Task: estimate the r²SCAN+rVV10 result for a-Ta$_{0.58}$Zr$_{0.42}$O$_{2.29}$ (remark: a learned potential made the glass).
Answer: harmonic specific heat at 100 K 0.142 J/(g K), harmonic specific heat at 150 K 0.212 J/(g K), harmonic specific heat at 200 K 0.267 J/(g K), harmonic specific heat at 250 K 0.309 J/(g K), harmonic specific heat at room temperature 0.339 J/(g K) and harmonic specific heat at 400 K 0.379 J/(g K)

Q: What does r²SCAN+rVV10 give for a-ZnInSnO$_x$ (Zn:In:Sn = 65:25:10) (remark: a learned potential made the glass)?
A: The harmonic specific heat at 100 K is 0.202 J/(g K), the harmonic specific heat at 150 K is 0.288 J/(g K), the harmonic specific heat at 200 K is 0.353 J/(g K), the harmonic specific heat at 250 K is 0.400 J/(g K), the harmonic specific heat at room temperature is 0.433 J/(g K) and the harmonic specific heat at 400 K is 0.473 J/(g K).

Task: estimate the r²SCAN+rVV10 result for amorphous In61Mg20Zn19 oxide (remark: a learned potential made the glass).
Answer: harmonic specific heat at 500 K 0.484 J/(g K) and harmonic specific heat at 600 K 0.498 J/(g K)

Q: What does r²SCAN+rVV10 give for a-Si$_{0.83}$Ca$_{0.17}$O$_{1.83}$ (remark: a learned potential made the glass)?
A: The harmonic specific heat at 500 K is 0.947 J/(g K) and the harmonic specific heat at 600 K is 1.01 J/(g K).

Q: What does r²SCAN+rVV10 give for amorphous Si59B23Ti18 oxide (remark: a learned potential made the glass)?
A: The harmonic specific heat at 500 K is 0.970 J/(g K) and the harmonic specific heat at 600 K is 1.03 J/(g K).

Task: estimate the r²SCAN+rVV10 result for amorphous Ge10Te83S7 (remark: a learned potential made the glass).
Answer: harmonic specific heat at 100 K 0.175 J/(g K), harmonic specific heat at 150 K 0.194 J/(g K), harmonic specific heat at 200 K 0.202 J/(g K), harmonic specific heat at 250 K 0.207 J/(g K), harmonic specific heat at room temperature 0.209 J/(g K) and harmonic specific heat at 400 K 0.212 J/(g K)

Task: estimate the r²SCAN+rVV10 result for amorphous Si66B34 oxynitride with 60% N (remark: a learned potential made the glass).
Answer: harmonic specific heat at 500 K 1.04 J/(g K) and harmonic specific heat at 600 K 1.12 J/(g K)

Q: What does r²SCAN+rVV10 give for a-Ge$_{0.46}$Te$_{0.41}$Se$_{0.13}$ (remark: a learned potential made the glass)?
A: The harmonic specific heat at 100 K is 0.199 J/(g K), the harmonic specific heat at 150 K is 0.228 J/(g K), the harmonic specific heat at 200 K is 0.241 J/(g K), the harmonic specific heat at 250 K is 0.247 J/(g K), the harmonic specific heat at room temperature is 0.251 J/(g K) and the harmonic specific heat at 400 K is 0.255 J/(g K).